First-principles data

ScGd (space group Pm-3m); r²SCAN (remark: not the ground state); volume per atom: 28.7 Å³/atom
CdPbBi2 (space group P-4m2), at 2 GPa; PET-OMAD-S (machine-learned potential); volume per atom: 36.9 Å³/atom
rhombohedral ScTaC₂ (space group R-3m, rhombohedral), (0001)-plane biaxial strain: +0.8%; r²SCAN; volume per atom: 11.8 Å³/atom
orthorhombic Ti₃Mn₃InBi (space group Amm2, orthorhombic); PET-OMat-S (machine-learned potential); volume per atom: 17.2 Å³/atom
orthorhombic SrLaCuO₄ (space group Cmmm, orthorhombic); r²SCAN; volume per atom: 13.2 Å³/atom
Cu2ZrP2 (space group P-3m1); MACE-MPA-0 (machine-learned potential); volume per atom: 15.5 Å³/atom
tetragonal Sr₂ZrCrO₆ (space group P4/mmm, tetragonal); GGA-PBEsol; volume per atom: 12.6 Å³/atom
Zr4CAs4 (space group I4/mmm), at 6 GPa; MACE-MPA-0+D3(BJ) (machine-learned potential); volume per atom: 23.8 Å³/atom
ε-Fe2N-type tungsten semicarbide; PET-OMAD-S (machine-learned potential); volume per atom: 12.4 Å³/atom
B2 TiZn (space group Pm-3m); r²SCAN; volume per atom: 15.2 Å³/atom
trigonal ordered Cd₀.₅Hg₀.₅S₀.₇₅Se₀.₂₅ (space group P3m1, trigonal), (10-10)-plane biaxial strain: +2%; r²SCAN; volume per atom: 27.0 Å³/atom
orthorhombic TiTa (space group Cmmm, orthorhombic), (010)-plane biaxial strain: -1%; EAM (force field); volume per atom: 17.6 Å³/atom
trigonal Co₄Cu₃Al₇ (space group P3m1, trigonal); GGA-PBE; volume per atom: 13.2 Å³/atom
trigonal MoSSe (space group P-3m1, trigonal); PET-OMAD-S+D3(BJ) (machine-learned potential); volume per atom: 17.5 Å³/atom
trigonal VReS₃Se (space group P3m1, trigonal); PBE+D3(BJ); volume per atom: 17.3 Å³/atom
tetragonal zirconium(IV) sulfide (ZrS₂) (space group P4₂/nmc, tetragonal); LDA; volume per atom: 19.6 Å³/atom